Computed values

TiYGe (I4/mmm), neutral missing Ge atom (V_Ge), 30-atom cell, from the pure elements
functional: SevenNet-l3i5 (machine-learned potential)
defect formation energy: 3.14 eV

In7P4As2Sb (Cm), neutral missing In atom (V_In) (site 6 of 7), 42-atom cell, from the pure elements
functional: DFT (r2SCAN)
defect formation energy: 4.43 eV

Au2GeSb (R-3m), neutral missing Au atom (V_Au), 28-atom cell, from the pure elements
functional: DFT (r2SCAN)
defect formation energy: 0.31 eV

RuCoNi2Si8 (I4/mmm), neutral Ni-on-Si antisite (site 2 of 2), 24-atom cell, from the pure elements
functional: DFT-PBEsol
remark: doubtful: it relaxed to a cell whose proportions differ from the given one's by over 8%
defect formation energy: 0.98 eV

InPdSr (P31m), neutral missing In atom (V_In), 27-atom cell, from the pure elements
functional: MS-PBEl
remark: doubtful: it includes the strain energy of another functional's geometry
defect formation energy: 1.29 eV

Al5InP5Sb (Cm), neutral Sb antisite on the Al site (Sb_Al) (site 4 of 5), 36-atom cell, from the pure elements
functional: DFT (r2SCAN)
defect formation energy: 2.56 eV

CoMnSi2 (P4/mmm), neutral Co antisite on the Mn site (Co_Mn), 32-atom cell, from the pure elements
functional: DFT (r2SCAN)
defect formation energy: 0.16 eV

Co2CaSiGe (I4mm), neutral missing Ca atom (V_Ca), 25-atom cell, from the pure elements
functional: r²SCAN+SOC
defect formation energy: 3.54 eV

Cd3Pb3S5Se (P1), neutral S antisite on the Pb site (S_Pb) (site 1 of 3), 24-atom cell, from the pure elements
functional: DFT (r2SCAN)
defect formation energy: 2.30 eV

BiSnAg2Au2 (I4mm), neutral Au antisite on the Bi site (Au_Bi), 30-atom cell, from the pure elements
functional: DFT (LDA)
remark: doubtful: it includes the strain energy of another functional's geometry
defect formation energy: 0.75 eV

Ti2NAs (R3m), neutral As vacancy, 28-atom cell, from the pure elements
functional: SG4
remark: doubtful: it includes the strain energy of another functional's geometry
defect formation energy: 2.54 eV

Al5Cu3Ir2 (C2/m), neutral Ir self-interstitial (Ir_i), 30-atom cell, from the pure elements
functional: hybrid DFT (HSE06)
remark: doubtful: it includes the strain energy of another functional's geometry
defect formation energy: -1.06 eV